Calculated properties

Fe6CoSi (P4/mmm, #123) was studied in LDA, where its average DOS within approximately ±0.4 eV of the Fermi level equals 0.944 states/eV per atom, its near-EF spin polarization equals -14.32 % and its maximum atom-resolved spin moment equals 2.321 μ_B.
The (0001) surface of MoPd2 (R-3m) (13.5 Å film) was studied in rVV10, where its surface formation energy equals 1.36 J/m2.
Within PET-MAD-S 1.6 (machine-learned potential), HfZrPdS6 (P1) is found to have a volume of 22.1 A^3/atom.
Within PBEsol+D3, In2Ga3Sb5(1 0 0) surface (I-4m2, #119) (8.9 Å film) (remark: doubtful: it includes the strain energy of another functional's geometry) is found to have a surface formation energy of 0.65 J/m2.